DFT results

HfNbOSc$_2$ in P4/mmm, no. 123 was studied in r2SCAN+SOC, where its density of states within about 0.2 eV of the Fermi level equals 0.751 states/eV per atom.
AgAl$_2$LiS$_4$ in I$\bar{4}$, no. 82 (lattice fixed to that of LiAgAl$_2$Se$_4$) was studied in HSEsol, where its lowest optical phonon at the zone centre (negative if imaginary) equals 59.19 cm⁻¹.
Within DFT-r2SCAN, Sr3SSe2 in Immm is found to have a transverse speed of sound in a polycrystal of 2.739 km/s and an elastic Debye temperature of 291.1 K.
Cs$_3$O$_2$S$_2$Ta in Imm2, no. 44 (at 1.5 GPa) was studied in PET-OMAD-S (machine-learned potential), where its volume equals 30.0 Å³ per atom.